DFT results

[rSCAN] monoclinic WIrRu2O8 in P2/m: electronic DOS in a window of about ±0.4 eV centered on the Fermi energy = 0.558 states/eV per atom
[PW91] Pd2Pt2Al3Ge in P1 (remark: doubtful: it includes the strain energy of another functional's geometry): E_f = -0.80 eV/atom